We ran transition-state theory on r²SCAN+rVV10 (no better than guessing on published processes) on the initial uptake of Mo(CO)6 after the inhibitor 1,2,4-triazole (100 Pa; a layer with a one-molecule gap in each cell wherever it stays) on bare W(110) versus amorphous Si3N4 with 4.3 NH2 and 4.3 NH per nm² (precursor pressure of 10 Pa) (remark: this method missed its lab check on sticking probabilities; first steps on ideal surfaces, not a film's selectivity; one patch of a glass that a learned potential made; the slab has a lower form; this approach missed its lab check on selectivity; uptake on W(110) may be too high) and found that its orders of magnitude by which uptake on W(110) is faster than on Si3N4 at 150 °C is 11.8, its orders of magnitude by which uptake on W(110) is faster than on Si3N4 at 250 °C is 10.3 and its orders of magnitude by which uptake on W(110) is faster than on Si3N4 at 350 °C is 9.3.